Simulation summary

VSi3 [No. 139] by WC → DOS within ~0.2 eV of E_F 0.760 states/eV per atom